Calculated properties

compound & system & method & remark & E_max(proposed path) − ΣE(separately adsorbed reactants) [eV] \\
\hline
the reaction TiBr* + H* → Ti* + HBr* on Si/Ti-terminated C54-TiSi2(131) (axes a < b < c) & - & rev-vdW-DF2 & this method missed its lab check; no saddle, and the path may rise further; the top lies below the separated reactants or products & 2.04 \\
AlF* + H* → Al* + HF* on the Rh(100) surface & - & r2SCAN+rVV10//rev-vdW-DF2 & the same calculation in rev-vdW-DF2 missed its lab check; no saddle was found on the path; the top lies below the separated reactants or products & 2.25 \\
reaction Me-amd* + HI* → HMe-amd* + I* on Cu(111) & HMe-amd: N,N'-dimethylacetamidine, Me-amd: N,N'-dimethylacetamidinate & RPBE//rev-vdW-DF2 & no saddle, as the path falls straight to the products & 0.15 \\
the reaction PtF6* + Zn* → PtF5* + ZnF* on Pt(111) & - & RPBE//rev-vdW-DF2 & a lower minimum lies just before the saddle; no saddle was found on the path; the top lies below the separated reactants or products & -0.28 \\
reaction of adsorbed Al(CH3)2Cl with adsorbed CuI to form adsorbed Al(CH3)2ClI and an adsorbed copper atom on Al/Cu-terminated η2-CuAl(001), with cell axes ordered b < c < a & - & rev-vdW-DF2 & this method missed its lab check; no saddle was found on the path; further bonds break past the saddle & 0.98 \\
reaction Si2H6* + Br* → SiH3SiH2* + HBr* on Sc/Si-terminated ScSi(010) (axes c < a < b) & - & r2SCAN+rVV10//rev-vdW-DF2 & the same calculation in rev-vdW-DF2 missed its lab check; no saddle, and the path may rise further & 3.25 \\